Computed values

K5Bi4 in No. 12; r2SCAN+rVV10; ΔEf -0.5 eV per atom
NiIrGe2 in No. 11, (102) surface, treated as non-magnetic; DFT (r2SCAN); E_surf 1.6 J/m²
Sr3Ir2O9 in No. 167, V_O^× defect; DFT (r2SCAN); change in total supercell magnetisation on introducing a vacancy 0.00 μ_B
Nb5Se8 in No. 12; r2SCAN+rVV10; ΔEf -1.0 eV per atom
ZnGa4P4S in No. 160; DFT (r2SCAN); atomic volume 20 Å³/atom
LaZn3Ge in No. 63; r2SCAN+rVV10; shear modulus 49 GPa; elastic modulus 123 GPa
BaZnBi2 in No. 139, (001) surface, sites: 1; RPA, on RPBE's structures (remark: relaxed again to a volume 9% larger than its try's); E_ads(H) from the RPA -0.39 eV
Sr7AgZr8(BO3)16 in No. 2; r2SCAN0 (remark: the magnetic order is undecided); total magnetic moment per atom 0.0 μB/atom
Li2GeO3 in Cmc21; RPA on RPBE's orbitals, for r2SCAN+rVV10's lowest face; RPA surface energy 0.70 J/m²
BaLu2ZnO5 in No. 62; DFT (r2SCAN); atomic volume 13 Å³/atom
Lu3AlO6 in No. 148; DD-r2SCANH with spin-orbit coupling; theoretical E_gap 7.4 eV
Li2NiSi in No. 194; DFT (r2SCAN); compression modulus 57 GPa